First-principles data

r²SCAN-D4//ωB97X-D3(BJ) run on dissociative ionization of gaseous CoF(CO)₃ to CoF(CO)₂⁺ + CO + 2e⁻ by electron impact (remark: not checked against measurements; a ground state's spin is unsure) finished: thermochemical threshold energy at 0 K = 10.23 eV
HSE06 (relaxed in HSE06) run on nitrogen substituting for oxygen in amorphous indium zinc oxide with In:Zn = 1:5, O site, first shell in the undefected cell: 2 Zn at 1.98, 2.01 Å + 2 In at 2.16, 2.23 Å (remark: a learned potential made the glass; not checked against measurements, and a related check on crystals missed; the RPA puts such levels lower in energy; one site in one model) finished: transition level below conduction band (+1/-1) = 0.73 eV
DFT-r2SCAN run on monoclinic hafnium oxide (#14), Al–vacancy complex (Al_Hf–V_O), charge +1, on the O site with 3 Hf at 2.04 to 2.14 Å, atom: Al with 5 O at 1.83 to 2.06 Å, part of the defect finished: Bader charge of Al (ground state) = 2.50 e
B2GP-PLYP-D3(BJ)//ωB97X-D3(BJ) run on gas-phase dissociative electron attachment e⁻ + HNEtMe → CH3NHCHCH3⁻ + H, parent molecule: ethylmethylamine (remark: not checked against measurements) finished: thermochemical threshold energy at 0 K = 4.25 eV
rev-vdW-DF2 on r²SCAN+rVV10 geometries run on amorphous SiOC (9 at.% C, no H, modeled as Si₄₂C₁₀O₆₄), one N2 molecule, one amorphous cell, at its Si7O7 ring bottleneck, nearest atom 2.31 Å from the center in the gas-free matrix, minimum penetrant–matrix distance N–O 2.52 Å (remark: not checked against measurements; the glass is a bond-switching model; for the intact gas, which may also react with the glass) finished: barrier to permeation (highest point of the easiest path through the glass, relative to the free gas) = 0.90 eV, barrier to diffusion (highest point of the easiest path through the glass, relative to the lowest site) = 1.19 eV
harmonic transition-state theory on rev-vdW-DF2 run on WOF₄* → WF₄* + O* on W(110) (remark: this method missed its lab check on barriers) finished: log10 of the forward rate constant in s⁻¹ (200 °C) = 11.0, log10 of the forward rate constant in s⁻¹ (300 °C) = 11.2, log10 of the forward rate constant in s⁻¹ (400 °C) = 11.4, log10 of the backward rate constant in s⁻¹ (300 °C, per site at unit coverages) = 2.6, log10 of the reaction probability per collision from the gas (300 °C) = 0.0
ωB97M-V//ωB97X-D3(BJ) run on gas-phase dissociation HfF4(NHMe2) → HfF3(NHMe2) + F (remark: not checked against measurements) finished: bond dissociation energy at 0 K = 7.06 eV
DFT-r2SCAN run on low-density a-InGaZnO₄ model with ρ = 5.24 g·cm⁻³, Zn atom (bonded to 3 O at 1.86 to 1.88 Å), pristine structure from quench run 5 (remark: such values missed their lab check; a learned potential made the glass) finished: quadrupole coupling C_Q of ⁶⁷Zn = 56.3 MHz, field-gradient asymmetry η = 0.25
ωB97X-D3(BJ) run on gaseous W(CO)4(OH2)⁺, doublet, cation of: aquatetracarbonyltungsten finished: zero-point energy = 1.599 eV
r²SCAN+rVV10 run on polar orthorhombic (Pca21) ZrO2 with Si on 6.25% of the cation sites, (111) film at -2% biaxial strain, one quasi-random Zr30Si2O64 cell, uniform polarization reversal with oxygen crossing the cation planes, through Pbcm (remark: not checked against measurements; the polar phase is strongly distorted) finished: switching barrier = 128.3 meV per formula unit, energy of the reversed state relative to the start, with the dopants left in place = -17.8 meV per formula unit, spontaneous polarization (half the charge switched along c) = 82.6 μC/cm², spontaneous polarization (normal to the film) = 49.6 μC/cm²
DFT-HSE06 run on near-interfacial V_O defect with one N atom added, a-Al₂O₃ on a-In₃GaZn₂O₈, d_int = 6.7 Å (in a-In₃GaZn₂O₈, from interface #2) (remark: one site in one model; the glass itself may hold the carrier; includes a wider rearrangement of the stack; an unsure charge correction; this method missed its lab check) finished: transition level above valence band of amorphous In3GaZn2O8 (+4/+2) = 1.63 eV, transition level above valence band of amorphous In3GaZn2O8 (+4/+1) = 1.63 eV
r²SCAN+rVV10 run on unsupported monoclinic θ-Al₂O₃(001) film (C2/m, 6 cation layers), indexed using lattice parameters 11.8, 2.9 and 5.6 Å, applied biaxial strain of -2%, nothing adsorbed (remark: not checked against measurements; the k-mesh can miss a band edge) finished: electron affinity (from the bulk band edge, mean of both faces) = 1.40 eV
PBE0-D3(BJ)//ωB97X-D3(BJ) run on gas-phase dissociative electron attachment e⁻ + ZnEtCl → ZnEt + Cl⁻ (remark: not checked against measurements) finished: thermochemical threshold energy at 0 K = 1.05 eV
optB86b-vdW on r²SCAN geometries run on WC (P-6m2), Co migration by the vacancy mechanism, on C's site, paired with a vacancy of C (remark: the same calculation in r2SCAN missed its lab check) finished: activation energy of diffusion at a fixed vacancy concentration = 2.22 eV
B2GP-PLYP-D3(BJ)//ωB97X-D3(BJ) run on gas-phase dissociative ionization e⁻ + Hf(OMe)4 → Hf(OMe)3⁺ + OCH3 + 2 e⁻ (remark: not checked against measurements) finished: thermochemical threshold energy at 0 K = 11.06 eV
rev-vdW-DF2//r²SCAN+rVV10 run on pristine Ru(0001), reaction Ru(EtCp)2 → C14H17Ru* + H* (by C-H scission; Ru(EtCp)2 = bis(ethylcyclopentadienyl)ruthenium) at a full inhibitor layer of methoxytrimethylsilane (bound by SiMe3(OMe) → SiC4H11O* + ½ H2; 2.5 per nm²), less one molecule per cell,, cell footprint 1.57 nm² (remark: not checked against measurements) finished: reaction energy (from the separated reactants to the adsorbed products) = -0.62 eV